As measured, NiF2 (P42/mnm) has a bulk modulus of 120.7 GPa (adiabatic). r2SCAN+U predicts that PdF2-type NiF2 has a first-order pressure coefficient of the electronic gap of -2.5 meV/GPa, a computed change in band gap per unit volumetric strain of 0.35 eV, a computed direct band gap deformation potential ∂Eg,dir/∂ln V of 0.28 eV, a slope of ln(magnetic moment) vs. ln(volume) of 0.04 and a hydrostatic bulk modulus of 140 GPa. r2SCAN+rVV10 gives monoclinic C10H4I2 [P21/c, #14] an n-type DOS effective mass of 3.8 m₀, a CB effective density of states at room temperature of 1.9e+20 per cm³, an energy separation between the two lowest conduction bands of 0.00 eV, a mh* of 5.8 m₀, a mdh* of 9.0 m₀ and an effective DOS Nv (T = 300 K) of 6.8e+20 per cm³. r2SCAN+rVV10 gives monoclinic Ba2NiSb2 [C2/m, #12] an electronic DOS at the Fermi energy of 0.60 per eV per atom. r2SCAN predicts that tetragonal Mo2AlSi [P4mm, #99] has a mean atomic volume of 14 Å³/atom. r2SCAN+rVV10 gives orthorhombic CsGdMgTe3 [Cmcm, #63] a me* along c of 14 m₀ and an electron effective mass along a of 27 m₀. r2SCAN gives TaCo4Zn [F-43m] a small-sphere absorption in water over the 400–700 nm range of 12 μm²/μm³ and a small-sphere absorption in water over the 700–1350 nm range of 3.8 μm²/μm³. r2SCAN+U+rVV10 predicts that monoclinic CoMn2O6 [C2/m, #12] has an elastic shear modulus of 49.5 GPa, a Young's modulus (Y) of 123 GPa, a Poisson's ratio ν of 0.24, a D_calc of 4.75 g/cm³, a hydrostatic bulk modulus of 46.0 GPa and an elastic anisotropy (universal index) of 12. r2SCAN+rVV10 gives Cs4Au2HBr [P2/m] an E_above_hull of 87 meV atom⁻¹, a cohesive energy Ec of 2.48 eV per atom, a D_calc of 4.84 g/cm³ and a ΔHf (incl. SOC) of -0.630 eV per atom.